Calculations on oxygen on an interstitial interface site of a NiGe(010) film on Ge(001) (1.55×10¹⁴ per cm²) with r2SCAN (remark: another sort of site lies lower; the Fermi level reaches a band edge; an idealized interface; this method failed its lab check) yield a Schottky barrier height for electrons, φBn of 0.31 eV and a φB,p of 0.05 eV.